Formula	Functional	Remark	Result
Fd-3m NdMg2(110) on Fm-3m Cu(111), fit 3	r2SCAN+rVV10	-	ideal work of separation 2.46 J m-2; d_min (film–substrate) 2.57 Å; Φ(NdMg2) − Φ(Cu) -1.71 eV
P63mc MgTe(10-10) on Fd-3m Si(100), fit 2	r2SCAN+rVV10	-	ideal work of separation 0.971 J m-2; d_min (film–substrate) 2.58 Å; interface dipole potential 0.0887 eV
Fm-3m PaAs(100) on Fm-3m BaO(100)	r2SCAN+rVV10	this method failed a lab check: work of separation	ideal work of separation 1.54 J m-2
ZnAl2Se4 (100) on top of ZnSe (100)	r2SCAN+rVV10	-	ideal work of separation 1.62 J m-2; d_min (film–substrate) 2.34 Å; interface dipole potential -0.397 eV
Sb2S3 (100) on top of Bi2GeTe4 (0001)	r2SCAN+rVV10	-	ideal work of separation 0.226 J m-2; d_min (film–substrate) 3.58 Å; interface dipole potential 0.0647 eV
TaSe3 (10-1) on top of PtSi (100)	r2SCAN+rVV10	-	ideal work of separation 0.730 J m-2; d_min (film–substrate) 2.36 Å; Φ(TaSe3) − Φ(PtSi) 0.0922 eV
I4/mmm TiGa3(101) on P-62m Pd2Si(11-21)	r2SCAN+rVV10	-	ideal work of separation 3.11 J m-2; d_min (film–substrate) 2.53 Å; Φ(TiGa3) − Φ(Pd2Si) -0.623 eV
Fm-3m TiN(100) on Fm-3m Cs2PbCl6(100)	r2SCAN+rVV10	this method failed a lab check: work of separation	ideal work of separation 0.536 J m-2